* monoclinic FrCu2IBr2 in #11: r2SCAN+rVV10 mean net atomic charge of Fr from Bader analysis 0.86 e, mean net atomic charge of Cu from Bader analysis 0.42 e, mean net atomic charge of I from Bader analysis -0.38 e, mean net atomic charge of Br from Bader analysis -0.66 e
* monoclinic TaV5C4 in #12: DFT (r2SCAN) mean net atomic charge of Ta from Bader analysis 1.96 e, mean net atomic charge of V from Bader analysis 1.11 e, mean net atomic charge of C from Bader analysis -1.87 e
* tetragonal dicalcium manganate (Ca2MnO4) in #142: r2SCAN+U mean net atomic charge of Ca from Bader analysis 1.58 e, mean net atomic charge of Mn from Bader analysis 2.01 e, mean net atomic charge of O from Bader analysis -1.29 e
* orthorhombic Sr2MnHfSe5 in #36: r2SCAN+rVV10 mean net atomic charge of Sr from Bader analysis 1.52 e, mean net atomic charge of Mn from Bader analysis 1.07 e, mean net atomic charge of Hf from Bader analysis 2.11 e, mean net atomic charge of Se from Bader analysis -1.25 e
* Y8Cu2S in C2/m: DFT (r2SCAN) mean net atomic charge of Y from Bader analysis 0.80 e, mean net atomic charge of Cu from Bader analysis -2.33 e, mean net atomic charge of S from Bader analysis -1.77 e
* BaZnSbF7 in P21/c: DFT (r2SCAN) mean net atomic charge of Ba from Bader analysis 1.77 e, mean net atomic charge of Zn from Bader analysis 1.50 e, mean net atomic charge of Sb from Bader analysis 2.26 e, mean net atomic charge of F from Bader analysis -0.79 e
* orthorhombic Y3CoZn2 in #62: DFT (r2SCAN) mean net atomic charge of Y from Bader analysis 1.42 e, mean net atomic charge of Co from Bader analysis -1.57 e, mean net atomic charge of Zn from Bader analysis -1.35 e
* orthorhombic ScIrAl in #62: DFT (r2SCAN) mean net atomic charge of Sc from Bader analysis 1.62 e, mean net atomic charge of Ir from Bader analysis -3.39 e, mean net atomic charge of Al from Bader analysis 1.77 e
* orthorhombic Y7Zn3 in #38: DFT (r2SCAN) mean net atomic charge of Y from Bader analysis 0.77 e, mean net atomic charge of Zn from Bader analysis -1.73 e
* orthorhombic KNaAs3 in #69: r2SCAN+rVV10 mean net atomic charge of K from Bader analysis 0.78 e, mean net atomic charge of Na from Bader analysis 0.84 e, mean net atomic charge of As from Bader analysis -0.54 e
* rhombohedral ScZr4Ni5Sn5 in #160: DFT (r2SCAN) mean net atomic charge of Sc from Bader analysis 1.56 e, mean net atomic charge of Zr from Bader analysis 1.56 e, mean net atomic charge of Ni from Bader analysis -1.12 e, mean net atomic charge of Sn from Bader analysis -0.44 e
* Ti2S in Pnma: DFT (r2SCAN) mean net atomic charge of Ti from Bader analysis 0.86 e, mean net atomic charge of S from Bader analysis -1.71 e
* tetragonal magnesium selenide (MgSe) in #87: r2SCAN+rVV10 mean net atomic charge of Mg from Bader analysis 1.66 e, mean net atomic charge of Se from Bader analysis -1.66 e
* rhombohedral Ag5Br4F in #160: r2SCAN+rVV10 mean net atomic charge of Ag from Bader analysis 0.52 e, mean net atomic charge of Br from Bader analysis -0.47 e, mean net atomic charge of F from Bader analysis -0.73 e
* Sc3Rh4P4 in Immm: DFT (r2SCAN) mean net atomic charge of Sc from Bader analysis 1.62 e, mean net atomic charge of Rh from Bader analysis -0.45 e, mean net atomic charge of P from Bader analysis -0.77 e
* C10H16N2O4 in P21/c: r2SCAN+rVV10 mean net atomic charge of C from Bader analysis 0.55 e, mean net atomic charge of H from Bader analysis 0.13 e, mean net atomic charge of O from Bader analysis -1.24 e, mean net atomic charge of N from Bader analysis -1.31 e